r2SCAN meta-GGA gives GaPd6La2B [Pmmn, #59] a number of electrons in occupied 4s states per Ga atom of 1.2, a barycentre of the filled part of the Ga 4s band referenced to the Fermi energy of -7.02 eV, a number of electrons in occupied 4p states per Ga atom of 2.3, a barycentre of the filled part of the Ga 4p band referenced to the Fermi energy of -2.65 eV, a number of electrons in occupied 2p states per B atom of 2.5 and a barycentre of the filled part of the B 2p band referenced to the Fermi energy of -4.42 eV. r²SCAN+rVV10 predicts that MnSbO2At [P2_1/m, #11] has a number of electrons in occupied 3d states per Mn atom of 5.3, a centre of gravity of the occupied Mn 3d states with respect to the top of the valence band of -2.71 eV, a number of electrons in occupied 5s states per Sb atom of 1.6, a centre of gravity of the occupied Sb 5s states with respect to the top of the valence band of -7.84 eV, a number of electrons in occupied 5p states per Sb atom of 1.6 and a centre of gravity of the occupied Sb 5p states with respect to the top of the valence band of -5.10 eV.